m-ZrO2, Ca_Zr-Cl_O, charge -2, spin 1/2, on the O site with 3 Zr at a mean 2.09 Å, about C1 symmetry, nucleus: Zr with 7 O at 2.07 to 2.29 Å, 3.11 Å from the atom with the most spin | HSE06 hybrid DFT (remark: hardly checked against measurements for such a metal; much of the isotropic part may be the PAW potential's error; the isotropic part is numerically unsure by about 3 MHz; the orbital term is left out, and may be large; the isotropic part lacks core polarization) | isotropic hyperfine parameter a for zirconium-91 31.6 MHz